1. YScCl6 (space group R3), sheet, 2 layers: LDA (remark: doubtful: the reference from which the result counts may be unsound) electron affinity χ 4.4 eV
2. trigonal WSTe (space group P-3m1, no. 164), 2D sheet, thickness of 2 layers: rev-vdW-DF2 valence band maximum below the vacuum level 5.9 eV
3. tetragonal germanium diselenide (1 1 0) surface (space group I-42d, no. 122), 12.9-Å-thick slab: HSEsol computed direct band gap 2.341 eV; vs expt.: bulk GeSe2 (P21/c): band gap 2.5 eV (crystalline)
4. tetragonal Ag2SrGe2 (space group I4/mmm, no. 139), Vac_Ag^0, vs. pure elements, 25 atoms/cell: PBEsol formation energy E_f 1.0 eV
5. monoclinic Zr2HfS2Se2Te2 (space group C2, no. 5): LDA (remark: doubtful: it includes the strain energy of another functional's geometry) mixing energy relative to Hf3S2Se2Te2 and Zr3S2Se2Te2 in the C2 structure 1.266 meV/atom
6. FeCoO2 (space group P4/mmm): MACE-MPA-0 (machine-learned potential) (remark: not the ground state) atomic volume 11 A^3/atom
7. corundum-type gallium oxide, Vac_O^0, calculated in a cell of 40 atoms: PBEsol avg. 1NN radial relaxation around the defect (+ outward, − inward) -0.087 Å, maximum host-atom displacement Δr_max 0.296 Å
8. orthorhombic RuWO4 (space group Cmmm, no. 65): PBE formation enthalpy -1.5 eV per atom
9. orthorhombic ordered Si0.5Sn0.5 (0 1 0) surface (space group Amm2, no. 38), H-terminated 16.9 Å slab: PBEsol surface energy referenced to the bulk and molecular H2 0.359 J/m^2
10. tetragonal ordered Hf0.5Zr0.5C (1 1 0) surface (space group P4/mmm, no. 123), 4.7-Å-thick slab: PET-OMAD-S (machine-learned potential) surface energy per unit area 1.8 J/m^2
11. rhombohedral BiSbSeTe2 (space group R3m, no. 160), 2D sheet, thickness of 3 layers: HSE06@PBE (remark: doubtful) valence band maximum below the vacuum level 4.6 eV
12. orthorhombic ordered Mg0.5Zn0.5F2 (space group Cmmm, no. 65): PET-MAD-S 1.6+D3(BJ) (machine-learned potential) atomic volume 11 A^3/atom
13. wurtzite aluminum phosphide (10-10) surface, 13.4-Å-thick slab: HSE06@PBE computed direct band gap 2.699 eV; vs expt.: bulk AlP (zincblende, F-43m): smallest direct gap 3.62 eV (300 K, excitonic gap, photoluminescence)
14. monoclinic NiCoFe2B2 (space group Cm, no. 8): PET-OMat-S (machine-learned potential) bulk modulus B 238 GPa
15. tetragonal CdMgGe2As4 (space group I-4, no. 82): SevenNet-0+D3(BJ) (machine-learned potential) formation enthalpy -0.2 eV per atom
16. orthorhombic In3P2Sb (0 1 0) surface (space group Imm2, no. 44), 6.5-Å-thick slab: PBEsol surface energy per unit area 0.7 J/m^2